{"compound": "baddeleyite (ZrO₂)", "system": "vacancy–vacancy defect pair (VZr–VO), charge -1, spin 1/2, on the O site with 3 Zr at a mean 2.09 Å, about C1 symmetry, nucleus: Zr with 7 O at 2.05 to 2.27 Å, 4.63 Å from the atom with the most spin", "method": "DD-PBE0 on HSE06 geometries", "remark": "this charge is never the stable one; the isotropic part is numerically unsure by about 3 MHz; the isotropic part lacks core polarization", "a_iso(⁹¹Zr) [MHz]": -2.25}